Simulation summary

1. amorphous InGaZnO4 with a low mass density of 5.53 g cm⁻³, Ga atom (bonded to 4 O; 2.48 Å from the defect) at an O vacancy (charge +2; the missing O was bonded to 3 In and 1 Ga; nearest metals In at 1.7 Å, Ga at 2.5 Å, In at 2.5 Å, In at 2.6 Å and Zn at 3.0 Å): r2SCAN meta-GGA (remark: such values missed their lab check; a learned potential made the glass; includes a lasting rearrangement of the glass) ⁷¹Ga quadrupolar coupling constant C_Q 19.9 MHz, EFG asymmetry parameter η 0.72
2. a-In–Ga–Zn–O with cation ratio In:Ga:Zn = 2:1:1, O atom (bonded to 3 In and 1 Ga; 3.92 Å from the defect) at interstitial H (charge +1; as a hydroxyl; nearest metals In at 2.6 Å, Ga at 2.6 Å, In at 2.6 Å, Ga at 2.6 Å and In at 2.9 Å): LAK on r²SCAN geometries (remark: such values missed their lab check; a learned potential made the glass; includes a lasting rearrangement of the glass) C_Q(¹⁷O) -2.15 MHz
3. OH-covered a-SiO2 with 4.1 OH nm⁻², reaction O-H* + SiH2(NHtBu)2 → O-SiH2(NHtBu)* + tBuNH2 (first ligand exchange), surface cell area 1.45 nm²: r²SCAN+rVV10 (remark: this method missed its lab check on barriers; one patch of a glass that a learned potential made) activation energy with respect to the adsorbed reactant 0.38 eV, transition state energy with respect to the isolated reactants -0.85 eV, reverse activation barrier measured from the adsorbed final state 0.59 eV, maximum uphill energy along the full pathway through desorption, from any state to any later one 0.54 eV
4. Ga2O3 with an amorphous structure, O atom (bonded to 3 Ga; 2.94 Å from the defect) at an O vacancy (charge 0; the missing O was bonded to 3 Ga; nearest metals Ga at 1.5 Å, Ga at 1.6 Å, Ga at 2.5 Å, Ga at 3.3 Å and Ga at 3.3 Å): LAK on r²SCAN geometries (remark: such values missed their lab check; a learned potential made the glass) C_Q(¹⁷O) 6.00 MHz
5. gaseous Zr2(C6H15NSi)2(NMe2)4 in the saturated vapor over solid Zr2(C6H15NSi)2(NMe2)4 (C6H15NSi has SMILES CC(C)(C)[Si](C)(C)[N-2]), molecular solid, space group: P21/c, formula units per primitive cell: 2: rev-vdW-DF2 (remark: this method missed its lab check on differences between like compounds; melting and decomposition are ignored; this method overstates metal-organics' vapor pressures, on average over tenfold; a very soft mode may overstate the entropy and pressure; this functional's sublimation energies depend on the pseudopotentials) molar fraction at a saturation vapour pressure of 1 Torr 1
6. bare Ru(0001), Hf(NO3)4 adsorbed on a full inhibitor layer of acetic acid (bound by AcOH → C2H3O2* + ½ H2; 7.6 per nm²), less one molecule per cell,, 1.57 nm² cell: r²SCAN+rVV10 (remark: the adsorbed precursor has a lower state, perhaps behind a barrier; the adsorbed precursor is ionized, so this holds only at about one per cell) closest O···H contact, O of the molecule to H of an inhibitor 2.43 Å, z-position of the precursor Hf relative to the top heavy atom of the undisturbed layer 3.9 Å, Q_Bader(adsorbate) -0.43 e
7. Cl–Si(100)(2×1) with one Si–Cl bond per dimer atom, C atom (in C2H5; bonded to 3 H and C) of reacted AlEt3 (split into C4H10AlCl (with Cl from the slab, with no bond to the surface) and C2H5 (on Si)), adsorbate coverage of 0.85 per nm²: r²SCAN+rVV10 (remark: other products may be lower) interatomic distance between bonded C and H atoms 1.09 Å, length of the C–C bond 1.52 Å, height relative to the topmost heavy atom of the surface before adsorption 0.3 Å
8. amorphous HfO2 with 6.7 OH per nm², H2O adsorbed on a full inhibitor layer of trimethoxy(propyl)silane (bound by Si(nPr)(OMe)3 + H* → SiC5H13O2* + CH4O; 2.5 per nm²), 1.19 nm² cell, gas at 10 Pa: transition-state theory on ωB97M-V//r²SCAN+rVV10 (remark: r2SCAN+rVV10 missed its lab check on layers' densities and losses; one patch of a glass that a learned potential made) log10(θ) at adsorption-desorption equilibrium for the intact molecule, 250 °C, reactions ignored -5.5